Computed values

compound	space group	functional	shear modulus [GPa]	Young's modulus [GPa]	Poisson ratio	density [g/cm³]	hydrostatic bulk modulus [GPa]	universal anisotropy index
SrGeF6	Fm-3m	r²SCAN	20.8	55.4	0.33	3.06	55.4	9.8
Bi₆FeNb₃O₁₈	P1	r2SCAN+U	49.1	120	0.22	8.12	71.7	0.50
MgAs2Se4	R-3m	r2SCAN+rVV10	24.7	62.0	0.25	5.15	37.3	1.1
SrCaMnTiO6	P21	r2SCAN+U	104	263	0.27	4.88	190	0.12